We ran r2SCAN on HSE06 geometries on V$_{\mathrm{N}}$ in wurtzite aluminum nitride (P6$_3$mc) (charge 0, spin 1/2, about Cs symmetry, nucleus: Al with 3 N at 1.89 to 1.93 Å, 3.12 Å from the atom with the most spin, mean of 3 alike) (remark: the isotropic part lacks core polarization) and found that its ²⁷Al Fermi contact coupling A$_{iso}$ is 167 MHz and its axial hyperfine coupling constant b of ²⁷Al with A∥ = a + 2b is 14.5 MHz.

When In$_{\mathrm{Al}}$ in sapphire (alumina) (charge +1, spin 1/2, about C1 symmetry, nucleus: Al with 6 O at 1.85 to 1.97 Å, 3.23 Å from the atom with the most spin) is calculated with r2SCAN on HSE06 geometries (remark: the isotropic part lacks core polarization), the ²⁷Al Fermi contact coupling A$_{iso}$ is -6.80 MHz and the axial hyperfine coupling constant b of ²⁷Al with A∥ = a + 2b is 0.48 MHz.